Simulation summary

formula & system & theory & remark & result \\
\hline
near-interface oxygen vacancy in a-ZrO$_2$/a-SiO$_2$ & z = 0.3 Å into a-ZrO$_2$ (z = 0 at interface 1), bonding neighbors: 1 Si, 1 Zr & HSE & one site in one model; a metastable level; this method missed its lab check & Franck–Condon (vertical) transition level from charge +1 to 0, above E$_v$ of a-ZrO$_2$ 4.20 eV; E$_{relax}$ after vertical transition (+1 → 0) 1.72 eV; Franck–Condon (vertical) transition level from charge 0 to +1, above E$_v$ of a-ZrO$_2$ 0.92 eV; E$_{relax}$ after vertical transition (0 → +1) 1.56 eV; mass-weighted displacement ΔQ between charge states +1 and 0 3.9 amu^½ Å \\
interstitial H near the interface of amorphous ZrO2 on amorphous Al2O3 & 0.6 Å into the amorphous Al2O3 from interface 1, bonded to 1 O at charge +1, bonded to 1 Al + 1 Zr at charge -1 & HSE & one site in one model; a metastable level; the H stays a proton, with its electrons on the stack's own atoms; this method missed its lab check; includes rebonding & Franck–Condon (vertical) transition level from charge -1 to 0, above E$_v$ of a-ZrO$_2$ 0.50 eV; E$_{relax}$ after vertical transition (-1 → 0) 2.45 eV; mass-weighted displacement ΔQ between charge states 0 and -1 5.9 amu^½ Å \\